| crystal | space group | functional | result |
|---|---|---|---|
| BaLaCuS3 | Pnma | HSE06 | theoretical bandgap energy 2.19 eV |
| FeCoB2 | Amm2 | r²SCAN | volume scaling exponent of the magnetic moment 2.24; inverse volume compressibility 283 GPa |
| RhTaO4 | Cmmm | r²SCAN | interband ε_2 at 3 eV 4.5; interband ε_2 at 5 eV 6.9 |
| RbCO | I4/mmm | r²SCAN | average partial charge on rubidium by Bader partitioning 0.86 e; average partial charge on carbon by Bader partitioning 0.47 e; average partial charge on oxygen by Bader partitioning -1.32 e |
| Na2MnCr2O6 | C2/m | r2SCAN+U | spin splitting between the valence band edges 0.05 eV; opposite-spin conduction band edge above the CBM 0.86 eV |
| C14H13N5O5 | P-1 | r2SCAN+rVV10 | conduction-band effective mass 13.00 m_e |
| La3Ag2 | I4/mmm | r²SCAN | magnetic moment 0.00 μB per atom |
| C8H10CuNS | R3 | r2SCAN+rVV10 | energy offset between the first and second valence bands 0.00 eV |
| Ca2ScAlO | P4/mmm | r²SCAN | D(E_F) 0.22 per eV per atom |
| La6Zn2Ga | Fmmm | r²SCAN | zinc site moment -0.08 Bohr magnetons; gallium site moment -0.06 Bohr magnetons |
| CsCe(SeO4)2 | P-3 | r²SCAN | NN Se–O separation 1.62 angstrom; NN Ce–O separation 2.37 angstrom; NN Cs–O separation 3.33 angstrom |
| V4Cr2Zn3C3 | C2/c | r²SCAN | heat of formation -0.28 eV atom⁻¹ |
| K4AuO4 | I4/m | r²SCAN | valence band effective density of states N_v at 300 K 5.5e+20 cm⁻³; VB1–VB2 splitting in the spin channel of the VBM 0.00 eV; separation of the valence-band edges of the two spin channels 0.18 eV |
| Au6Zn2In | C2/m | r²SCAN | Drude plasma frequency 6.89 eV; square root of the mean-square Fermi velocity 11.1 ×10⁵ m/s; bulk resistivity × electron mean free path 11.9 ×10⁻¹⁶ Ω m²; minimum unscreened plasma frequency 6.52 eV; plasma frequency along the direction where it is highest 7.18 eV; figure of merit ρλ along the optimal transport axis 10.9 ×10⁻¹⁶ Ω m² |
| SmSbTe | P4/nmm | r2SCAN+rVV10 | real permittivity ε′ at 633 nm 3.7; ε_2 at 633 nm 6.2 |
| AgCdBr4 | P2/m | r2SCAN+rVV10 | heat of formation -0.65 eV atom⁻¹ |
| Ca6MnO8 | Fm-3m | r2SCAN+U shifted to the HSE06 gap | refractive index in the long-wavelength limit 1.90; electronic contribution to the dielectric constant 3.60; optical constant n at 589 nm 1.95; V_d 23; lowest photon energy with direct absorption coefficient α_dir ≥ 1 μm⁻¹ 4.08 eV; theoretical excess of the optical onset over the energy gap 0.30 eV |
| Cs2NiCo3F12 | C2/m | r2SCAN+U shifted to the HSE06 gap | theoretical excess of the optical onset over the energy gap 0.78 eV; lowest photon energy with direct absorption coefficient α_dir ≥ 10 μm⁻¹ 3.10 eV; absorption coefficient at 589 nm from direct transitions 0.00 per μm; η_max of an ideal 0.5 μm thick solar cell (direct transitions only) 10.3 % |
| FeCu3Zn4 | P4/mmm | r²SCAN | modulus of rigidity (G) 47.4 GPa; elastic modulus 127 GPa; Poisson coefficient 0.34; crystal density 8.44 g cm⁻³; inverse volume compressibility 134 GPa; elastic anisotropy index Aᵁ 3.3 |
| LiSrWF8 | I-4 | r2SCAN+U | electron effective mass in the ab plane 3.8 m_e |
| Ba3ScTi2O9 | P-3m1 | r²SCAN | R(450 nm) 16 %; R(550 nm) 14 %; R(633 nm) 13 %; R(650 nm) 13 % |
| KNaPb2Cl6 | R3 | HSE06 | theoretical direct band gap 4.35 eV; theoretical fundamental gap including spin–orbit effects 3.18 eV; theoretical E_g^dir (with SOC) 3.21 eV |
| Sr4Zr3TiO12 | P-1 | r²SCAN | bulk/shear modulus ratio 1.82; v_l 7.30 km/s; transverse speed of sound 4.11 km/s; average elastic wave velocity v_m 4.57 km/s; Debye temperature (Θ_D) 573 K; κ_ph,min 1.5 W/m-K |
| Cs2Ti5O11 (cesium pentatitanate) | C2/m | r²SCAN | heat of formation -3.13 eV atom⁻¹ |